Computed values

crystal & symmetry & theory & result \\
\hline
monoclinic Ca$_{5}$Mn$_{4}$O$_{9}$ & Cm, No. 8 & r2SCAN+U & electron DOS mass m$_{de}$ 0.41 m₀; N$_{c}$ at room temperature 6.5e+18 cm^-3; energy distance to the next-lowest conduction band with the same spin orientation 0.27 eV; hole effective mass 13 m₀; hole density-of-states effective mass 11 m₀; VB effective density of states at room temperature 9.3e+20 cm^-3 \\
tetragonal Ra$_{3}$Hf$_{2}$O$_{7}$ & I4/mmm, No. 139 & r2SCAN + SOC & spin-orbit-induced spin splitting in the valence band 0.00 meV; spin-splitting coefficient α$_{VB}$ 0.00 eV Å; Δ$_{SO}$ (conduction band) 0.12 eV; spin splitting of the conduction band 0.00 meV; SOC-induced spin-splitting parameter α (conduction band) 0.00 eV Å \\
orthorhombic Cs$_{2}$AgAt$_{5}$ & Fmmm, No. 69 & r2SCAN+rVV10 & nearest-neighbour bond length d(Ag–At) 2.74 Å; distance between nearest astatine atoms 3.14 Å; nearest-neighbour bond length d(Cs–At) 3.96 Å \\
rhombohedral K$_{3}$Cu$_{3}$As$_{2}$ & R$\bar{3}$m, No. 166 & r2SCAN & V$_{zz}$(Cu) -8.67 ×10²¹ V/m²; η of the EFG at Cu 0.14; Cu quadrupolar coupling constant C$_{Q}$ (absolute value) 46.1 MHz; highest Cu NQR frequency 23.1 MHz; V$_{zz}$(As) 0.56 ×10²¹ V/m²; η of the EFG at As 0.00 \\